{"formula": "free-standing (100) slab of polar orthorhombic (Pca21) ZrO2 with 6 cation layers", "case": "top and bottom surfaces each losing 2 O per 26 Å² cell and gaining 2 F per O lost, polar direction c", "xc": "PBEsol on r2SCAN+rVV10 geometries", "remark": "not checked against measurements; the bare film is only metastable", "energy change from the bare film (per O replaced by 2 F, taking up HF and giving off H2O, negative if favorable) [eV]": -2.001}
{"formula": "free-standing (101) slab of polar orthorhombic (Pca21) HfO2 with 8 cation layers", "case": "1×2 slab, polar c axis, OH⁻ and H⁺ adsorbed on the positive and negative faces respectively, 3 of each per 73 Å² cell", "xc": "LDA on r2SCAN+rVV10 geometries", "remark": "not checked against measurements; includes the effect of the field from its faces' net charge; the bare film is only metastable", "energy change from the bare film (per pair of charges put on the faces, taking up H2O, negative if favorable) [eV]": -2.920}
{"formula": "free-standing Hf0.5Zr0.5O2 slab (parent phase: tetragonal P42/nmc, orientation: (101), cation layers: 5)", "case": "Miller indices referred to a 3.6 × 3.6 × 5.2 Å cell, alternating Hf and Zr planes, 1 O each replaced by 2 F per surface per 45 Å² cell", "xc": "one-shot HSE06 on r2SCAN+rVV10 orbitals and geometries", "remark": "not checked against measurements; the bare film is only metastable", "energy change from the bare film (per O replaced by 2 F, taking up HF and giving off H2O, negative if favorable) [eV]": -2.471, "change in ionisation energy from the bare film (from the bulk band edge, mean of both faces) [eV]": 0.78}